RPBE//r2SCAN+rVV10 predicts that the reaction H2(g) + CH3* → H* + CH4(g) (exchange with a surface group; the molecule's H atom bonds to the surface group's C atom, and the rest of the molecule stays on the surface) at a surface Ga atom on otherwise clean GaAs(001)-c(4×4)α (a neighbouring As bears H, the dimer is the middle one of its block, 1.28 nm² cell) (remark: not checked against measurements) has an activation barrier from the adsorbed state of 1.80 eV, a ΔE‡_rev (adsorbed products) of 1.37 eV and an effective energy barrier including the desorption step (largest climb from any state to any later state) of 1.84 eV. DD-r2SCAN gives a C atom occupying a Si lattice site paired with a Mg atom occupying a Si lattice site in alpha-quartz silicon(IV) oxide (P3221, #154) (in its lowest form at each charge) (remark: the supercell may bias an open shell's anisotropy; not checked against measurements) a strain derivative of the defect formation energy, dE_f/dε, for biaxial tension in the (001) plane, q = -1, EF at the VBM of -82 meV/%, a rate of change of the formation energy with uniaxial-stress tensile strain along [100], q = -1, Fermi energy at the valence band edge, lowest value over orientations of -51 meV/% and an upper limit over orientations of the formation energy vs. tensile strain slope, uniaxial stress along [100], charge -1, Fermi energy at the valence band edge of -9 meV/%. PBEsol on r2SCAN geometries predicts that Pt interstitial in a-Ru46W28N26 (relaxed from the largest voids, mean over sites) (remark: not checked against measurements; a learned potential made the glass; an estimate, as the glass settled further at some sites) has an E_sol vs. bulk Pt of 0.45 eV. r2SCAN predicts that an O atom (bonded to 1 In, 1 Ga and 2 Zn; 2.97 Å from the defect) at an O vacancy with one H 2.3 Å away (charge -1; as H on metal; the missing O was bonded to 1 Ga and 3 Zn; the metals nearest to the vacant site are Ga at 1.5 Å, Zn at 1.7 Å, Zn at 1.7 Å, Zn at 2.6 Å and In at 3.4 Å) in amorphous indium gallium zinc oxide with an atomic ratio of In:Ga:Zn = 1:3:6 (remark: not checked against measurements; a learned potential made the glass; metals trap two of the electrons, and in HSE06 such forms are almost never as stable as charge +1; without the cell's charged background, about 0.2 eV higher per unit of positive charge; with the core hole its sign may differ) has an O 1s binding energy shift in the initial-state approximation, relative to the O mean in the pristine film of 0.14 eV and a defect-induced initial-state shift in the O 1s binding energy of the same atom of 0.04 eV. HSE06 gives a Li atom occupying a Ge lattice site in argutite (germanium(IV) oxide) (remark: the host's gap may be too narrow) a (+/0) thermodynamic transition level above the valence band edge of 0.43 eV, a (+/0) thermodynamic transition level below the conduction band edge of 3.34 eV, a (2-/3-) thermodynamic transition level above the valence band edge of 1.43 eV and a (2-/3-) thermodynamic transition level below the conduction band edge of 2.35 eV. HSE06 on r2SCAN geometries gives an In atom (bonded to 5 O at 2.09 to 2.19 Å) in amorphous In-Ga-O with In:Ga = 1:2 (defect-free, quenched sample 8) (remark: such values missed their lab check, which had only other elements; a learned potential made the glass) a ¹¹⁵In quadrupolar coupling constant C_Q of 67 MHz. r2SCAN+rVV10 gives a Si atom (in a molecule with no bond to the surface; bonded to N and 3 C; one of 2 alike) of intact adsorbed SiMe3(NHSiMe3) on amorphous HfO2 with 6.7 OH per nm² (coverage 0.84 per nm²) (remark: one small patch, and a learned potential made the glass) a length of the Si–N bond of 1.75 Å, a length of the Si–C bond of 1.87 Å and a perpendicular height above the outermost heavy atom of the adsorbate-free substrate of 2.1 Å. HSE06 predicts that near-interfacial N_i defect in an a-HfO2/a-InGaZn4O7 stack (0.6 Å into the amorphous HfO2 from interface 2, bonded to 3 O at charge +5, bonded to 1 Hf + 1 In + 1 O + 1 Zn at charge -1) (remark: one site in one model) has a total spin magnetic moment (q = 0) of 1 μB, a N–O bond length, the shortest bond of the N atom, in charge state 0 of 1.319 Å, a net atomic charge on the N atom from IAO population analysis, charge state 0 of -0.56 e and a largest Hirshfeld-projected spin on any one atom, an O atom, charge state 0 of 0.41 μB. r2SCAN ΔSCF on r2SCAN+rVV10 geometries predicts that a surface O atom (bonded to H and 3 Al; donating an H bond to O; 0.1 Å above the adsorbate-free surface's top heavy atom) beside reacted acetic acid (split into C2H3O2 (on Al) and H (on O)) on pristine (1-102) facet of α-phase Al2O3 (coverage 0.82 per nm²) (remark: other products may be lower) has a BE(O 1s) relative to E_vac of the surface prior to adsorption (single-line experimental calibration) of 538.13 eV, an O 1s core-level shift with respect to the substrate line of 2.12 eV, an O 1s initial-state shift vs. the substrate line of 1.49 eV and an O 1s final-state shift vs. the substrate line of 0.63 eV. HSE06 ΔSCF on r2SCAN+rVV10 geometries predicts that a C atom (in C2HF3O2; bonded to 2 O and C, and to N of the surface) of reacted CF3COOH (inserted into a surface Si-N bond) on amorphous Si2N2O with 1.7 NH2, 3.4 OH and 3.4 NH per nm² (coverage 0.85 per nm²) (remark: its lab check passed, but had no case like this; one small patch, and a learned potential made the glass; the surface is metastable, as it has a lower form; other products may be lower) has a BE(C 1s) relative to E_vac of the surface prior to adsorption (single-line experimental calibration) of 294.98 eV. r2SCAN + Landauer transport predicts that Ni at the Σ17 (410)[001] symmetric-tilt GB of fcc Cu (substituting for Cu, 3.79 solute atoms per nm²) (remark: this method missed its lab check on pure metals' clean boundaries; the solute hardly binds there; the solute's site lies off the boundary plane; may not be converged) has a ΔRA relative to the clean boundary of 0.072 fΩ m², a Sharvin-corrected specific resistance of 0.201 fΩ m², a R̄ of 18.6 % and a specific Landauer conductance (per unit area) of 0.9248 ×10¹⁵ S/m². HSE06 predicts that Pt on Sn's site in rutile SnO2 (P42/mnm) (net spin 1 μB at charge +1 and 0 μB at charge 0) has a mass-weighted lattice relaxation ΔQ between the +1 and 0 charge states of 1.21 amu^½ Å and a largest shift in atomic position between the relaxed +1 and 0 charge states of 0.07 Å. rev-vdW-DF2 gives SiH3CH3* → CH3* + SiH3* on silicon-terminated tetragonal MoSi2(112) with 1.8 preadsorbed C6H6/nm² (1.65 nm² cell) (remark: not checked against measurements; an adsorbed state may be short-lived) a reaction energy for separately adsorbed reactants and products of -0.54 eV. RPBE//rev-vdW-DF2 gives Co(iPr-amd)2 adsorbed on Si-terminated CoSi2(111) precovered with 6.1 Co per nm² (1.49 nm² cell, iPr-amd: N,N'-diisopropylacetamidinate) (remark: the same calculation in rev-vdW-DF2 missed its lab check on clean surfaces; the program warned about an electronic state; may be bound too weakly, as this method favours another spin; it binds differently on the clean surface) an adsorption energy relative to that on the clean surface (positive = destabilized) of -0.69 eV. rev-vdW-DF2 predicts that COOH on Ru(0001) with 1.3 dmpd nm⁻² preadsorbed (1.59 nm² cell, dmpd: 2,4-dimethylpentadienyl) has a d_min(O–Ru), adsorbate O to surface Ru of 2.17 Å, a d_min(C–Ru), adsorbate C to surface Ru of 2.03 Å, a d_max(O-C) within the adsorbate of 1.35 Å and an O-H bond length of the adsorbed species of 0.98 Å. r2SCAN+rVV10 gives the reaction W-O + HCl → W-Cl + H-O of one molecule with one W-O bond in vitreous WO3 (at one 1.76 Å bond picked for a low product, with the attacked W bonded to 5 O, and the leaving O to 2 W at an angle of 126° to the bond, in the product) (remark: a learned potential made the glass; its cells are open ones, with large voids; the molecule splits at another bond first) a distance between the attacked W and the leaving O of 2.28 Å, a distance between the attacked W and the Cl of the molecule of 2.33 Å, a separation between the incoming molecule's Cl and the transferred H of 2.61 Å and a distance between the leaving O and the transferred H of 0.97 Å.